Calculated properties

α-arsenic(III) selenide / r2SCAN+rVV10 / lattice thermal conductivity in r2SCAN with dispersion forces at 300 K in the best direction: 3.3 W/(m K)
tetragonal Li2GeP2 (space group I-42d, no. 122), (112) slab / DFT-r2SCAN (remark: may be polar) / surface energy: 0.58 J/m²
orthorhombic Cu2TlSbS4 (space group Ama2, no. 40) / DFT-HSE06 / volume: 24.2 Å³ per atom
hexagonal Ir3Nb2Zr3 (space group P63/mcm, no. 193) / linear response in r2SCAN / electron-phonon coupling λ: 0.53
weberite-type TaY3O7 (space group C2221, no. 20) / DFT-r2SCAN / formation energy: -3.71 eV per atom
monoclinic TaHfONSe2 (space group P21, no. 4) / HSE06, on the structure from r2SCAN+rVV10, of the electrons alone, at long wavelengths / birefringence in HSE06: 0.173 / refractive index in HSE06: 3.053
NaLuF4 (space group P4/nbm) / DFT-r2SCAN (remark: without LO-TO splitting) / highest zone-center phonon: 479 cm⁻¹
tetragonal iron(II) aluminate (space group I41/amd, no. 141), temperature: 300 / r2SCAN+U (remark: without scattering by spins) / lattice thermal conductivity in its best direction at 300 K by the Boltzmann equation in r2SCAN+U: 15.49 W/(m K) / mean lattice thermal conductivity with one isotope of each element at 300 K by the Boltzmann equation in r2SCAN+U: 14.91 W/(m K) / lattice thermal conductivity along a at 300 K by the Boltzmann equation in r2SCAN+U: 15.49 W/(m K) / lattice thermal conductivity along b at 300 K by the Boltzmann equation in r2SCAN+U: 15.49 W/(m K) / lattice thermal conductivity along c at 300 K by the Boltzmann equation in r2SCAN+U: 13.59 W/(m K)
tetragonal FeBiO4 (space group I41md, no. 109) / r2SCAN+U / computed band gap: 0.21 eV
tetragonal SnHgCs2Te4 (space group I-42m, no. 121), temperature: 300 / Boltzmann equation in the hybrid HSE06 / mean lattice thermal conductivity in HSE06 at 300 K: 0.46 W/(m K) / lattice thermal conductivity in its worst direction at 300 K by the Boltzmann equation in HSE06: 0.28 W/(m K) / ratio of the best direction's lattice thermal conductivity to the worst's at 300 K by the Boltzmann equation in HSE06: 2.96 / mean width of the phonons, as a share of their frequency, at 300 K by the Boltzmann equation in HSE06: 6.01 % / share of the lattice thermal conductivity that is tunnelling between modes at 300 K by the Boltzmann equation in HSE06: 15.35 %
orthorhombic Th3CrLu2O12 (space group Cmme, no. 67) / DFT-HSE06 / computed least direct gap: 3.57 eV
Si3O6At (space group C2/m) / DFT-r2SCAN / magnetic moment: 0.00 μB per atom